{"formula": "NaLi2LaP2", "sg": "P-3m1", "case": "(11-20) surface, 8.6 Å film", "xc": "DFT (r2SCAN)", "calculated electronic band gap [eV]": 1.5}
{"formula": "Zr5Ti3Cd4Au4", "sg": "Pm, No. 6", "xc": "DFT-PBEsol", "calculated electronic band gap [eV]": 0.0}
{"formula": "TiSiC2", "sg": "Pmc21", "case": "(010) surface, 11.9 Å film", "xc": "PBEsol+DMFT", "calculated electronic band gap [eV]": 0.3}
{"formula": "SiGe", "sg": "Pnnm, No. 58", "experimental value": "Si0.5Ge0.5 (alloy, amorphous): optical gap 1.43 eV (film, hydrogenated a-Si,Ge:H, about 50 at.% Ge, magnetron sputtered, Tauc plot)", "xc": "HSEsol", "calculated electronic band gap [eV]": 1.0}